Within strained cells' stresses (r²SCAN), Cu2CdGeSe2S2 (C2) is found to have a longitudinal modulus, as AMSET was given it of 107 GPa.
orthorhombic NaTlS2 (Pna2_1) was studied in r²SCANh, where its volume equals 28.1 Å³/atom.
Within r2SCAN, the (11-21) surface of HfReSi (P-62m) is found to have a surface energy of 2.72 J/m2.
Within r2SCAN, monoclinic Ba2P7Cl (001) (P2_1/m) is found to have an ionization energy of 4.63 eV.
orthorhombic V4CrOs (Cmmm) was studied in r2SCAN, where its formation energy equals -0.27 eV/atom.
Within HSE06, farringtonite magnesium phosphate is found to have a net magnetic moment of 0.00 μB/atom.
cubic NdCu3Ga4O12 (Im-3) was studied in r²SCAN+U, where its bulk modulus equals 218 GPa.
monoclinic Ag2In2SiSe6 (Cc) was studied in r²SCAN+rVV10, where its net magnetic moment equals 0.00 μB/atom.
Within r2SCAN, tetragonal Ba2HfO4 (001) (I4/mmm) is found to have an ionization energy of 3.82 eV.
Within r2SCAN, Sr2BeO3 (Cmce) is found to have a density of 4.85 g/cm³, an energy above competing phases of 16 meV/atom and a cohesive energy of 5.61 eV/atom.
Within a thermal average over PBEsol's bands (fitted to HSE06's), chalcopyrite AgGaS2 (I-42d) is found to have an electrons' conductivity mass on HSE06's bands of 0.204 mₑ.
Within r2SCAN, rhombohedral Ti2VMo2 (R-3m) is found to have a highest vibration at Γ, without the longitudinal shift of 267 cm⁻¹, a lowest optical vibration of 180 cm⁻¹ and a root-mean-square frequency of the vibrations of 194 cm⁻¹.